Computed values

Within r2SCAN+SOC, hexagonal Al3In2RhY3 (P-62m, #189) is found to have an atomic volume of 21.8 A^3/atom. Within DFT (PBEsol), triclinic Fe5Ni (P-1, #2) (remark: doubtful: it relaxed to a cell whose proportions differ from the given one's by over 8%) is found to have an atomic volume of 11.1 A^3/atom. Within HISS, trigonal AgF6FrSn (P312, #149) is found to have an atomic volume of 22.8 A^3/atom. Within DFT (PBEsol), tetragonal Ge2NbSb2V (P4mm, #99) is found to have an atomic volume of 17.8 A^3/atom.